Calculated properties

compound & space group & case & theory & remark & result \\
\hline
reaction CoH(PF3)4(g) + 4 N2O(g) → Co(s) + 4 POF3(g) + 1/2 H2(g) + 4 N2(g) & - & - & RPBE//rev-vdW-DF2 & this method missed its lab check, putting depositions too far uphill & E_elec(products) − E_elec(reactants) -10.44 eV; Gibbs reaction energy at 200 °C, all gases at 1 bar each -13.02 eV; Gibbs reaction energy at 300 °C, all gases at 1 bar each -13.50 eV; Gibbs reaction energy at 400 °C, all gases at 1 bar each -13.98 eV \\
amorphous indium-gallium oxide (3:1 In:Ga) & - & O atom (bonded to 4 In; 3.34 Å from the defect) at an O vacancy (charge 0; the missing O was bonded to 4 In; nearest metals In at 1.5 Å, In at 2.2 Å, In at 2.2 Å, In at 2.5 Å and In at 3.7 Å) & r²SCAN & such values missed their lab check; a learned potential made the glass & ¹⁷O quadrupole coupling constant (C_Q) -2.56 MHz; electric field gradient asymmetry parameter 0.25 \\
the aqueous cleavage of the Si-Si bond of SiH(SiH3)F-SiH3 (a cluster model of silicon) by water (helped by H3PO4) & - & 3 further explicit waters, etchant at 1 mol/L, associative path & ωB97M-V/C-PCM//B3LYP-D4 & this method missed its lab check & complexation free energy at 25 °C (reactant complex minus separated reactants) 14.4 kJ mol⁻¹; free energy of TS1 (Si–O formation with H transfer) relative to the isolated reactants at 25 °C 93.6 kJ mol⁻¹; ΔG for forming the first intermediate, an adduct, from the separate reactants at 25 °C 76.7 kJ mol⁻¹; free energy of the Si–Si cleavage transition state TS2 at 25 °C relative to the reactants at infinite separation 109.5 kJ mol⁻¹; G_rel of intermediate 2 after bond scission and attachment of a new group to the center (25 °C, reference: separated reactants) 117.7 kJ mol⁻¹; Gibbs energy ΔG of the post-reactive complex relative to the reactants at infinite separation (25 °C) -72.9 kJ mol⁻¹ \\
the aqueous cleavage of the Si-H bond of SiH2(OH)-H by OH⁻ & - & 3 further explicit waters, etchant at 1 mol/L, associative path & DLPNO-CCSD(T)/CBS//B3LYP-D4 plus ωB97M-V/SMD solvation & this method missed its lab check; the change with temperature is unreliable & base-10 logarithm of the per-bond Eyring rate in s⁻¹ at 80 °C and an etchant concentration of 1 mol L⁻¹ 3.0 \\
B diffusion along the Σ13 (31-40)[0001] symmetric tilt grain boundary in hcp Ru & - & - & r²SCAN & this method missed its lab check & energy of substitutional B relative to the lowest-energy B configuration there 0.59 eV; interstitial boron energy relative to the most stable boron state there 0.00 eV \\
monoclinic HfO2 & P21/c & In on Hf's site next to Nb on Hf's site, charge +1, spin 1/2, about C1 symmetry, nucleus: O with 2 Hf at 2.03 to 2.09 Å and 1 In at 2.09 Å, 2.81 Å from the atom with the most spin & HSE & - & principal component of A(¹⁷O) with the smallest absolute value 0.44 MHz; ¹⁷O A-tensor eigenvalue of intermediate magnitude 0.67 MHz; oxygen-17 hyperfine interaction tensor eigenvalue farthest from zero -11.1 MHz; core correction A1c to the ¹⁷O Fermi-contact hyperfine coupling 2.93 MHz \\
cubic BN & F-43m, No. 216 & (V(N) + C(B)) complex, charge +1, spin 1/2, about C3v symmetry, nucleus: B with 4 N at 1.56 to 1.57 Å, 5.25 Å from the atom with the most spin, mean of 3 alike & r2SCAN on HSE06 geometries & in a test radical the isotropic part was over 25% off the all-electron value & ¹¹B isotropic HFCC 3.22 MHz; axial part b of the boron-11 hyperfine tensor (where A∥ = a + 2b) 0.55 MHz \\
4H-SiC & - & complex formed by a carbon vacancy and substitutional vanadium on the silicon site, hexagonal (h) C site and quasicubic (k) Si site, spin moment 0 μB (q = -1) and 1 μB (q = -2), metastable at q = -1 & HSE & may be a broken-symmetry spin state; a lower electronic state was found; such barriers missed their lab check, and real ones can be far lower & electron capture barrier Eb (classical, CCD, initial charge state q = -1) 0.15 eV; Marcus electron-capture barrier, q = -1 0.15 eV; non-radiative hole-capture barrier by Marcus theory, starting from charge state -2 1.91 eV \\
GaN capped with SiO2 on its polar surfaces & - & Si atom (bonded to 3 O at 1.62 to 1.65 Å and 1 Si at 2.36 Å; 1.2 Å from the defect's centre; 5.0 Å into the amorphous SiO2 from the interface at the N face (000-1) of GaN) at an O vacancy (charge 0; 4.1 Å into the amorphous SiO2 from the interface at the N face (000-1) of GaN) in a stack & HSE & one small model of the interface & ground-state Si partial charge from intrinsic atomic orbitals 1.37 e \\
Ta(CH3O)(NH3)(ads) → Ta(CH3O)(NH2)(ads) + H(ads) on ε-TaN(10-11) (N termination) & - & - & RPBE//rev-vdW-DF2 & - & Ea from the adsorbed reactant 0.64 eV \\
ZrO2, tetragonal, S.G. P42/nmc, cation sites 9.38% Y and 9.38% V & - & fully relaxed Zr26Y3V3O64 supercell, one special quasi-random structure & HSE06 on r2SCAN+rVV10 geometries & not checked against measurements & calculated Eg (counting any defect levels) 3.7 eV \\
amorphous indium-gallium oxide (1:1 In:Ga) & - & O atom (bonded to 1 In and 2 Ga; to 2 In and 2 Ga without the defect; 2.78 Å from the defect) at an O vacancy with one H 3.3 Å away (charge -1; as H on metal; the missing O was bonded to 1 In and 2 Ga; the metals nearest to the vacant site are In at 1.5 Å, Ga at 1.7 Å, Ga at 2.7 Å, Ga at 3.5 Å and In at 3.7 Å) & LAK on r2SCAN geometries & such values missed their lab check; a learned potential made the glass; metals trap two of the electrons, and in HSE06 such forms are almost never as stable as charge +1 & ¹⁷O quadrupole coupling constant (C_Q) 5.76 MHz \\